DFT results

LaSc26Bi13 (Amm2); r2SCAN+rVV10; atomic volume 24.9 Å³ per atom
Cr3C(010)/V3S(101); r2SCAN+rVV10; interface separation energy 5.26 J m⁻²; smallest cross-interface atomic separation 2.26 Å; ΔΦ (film relative to the substrate) 0.187 eV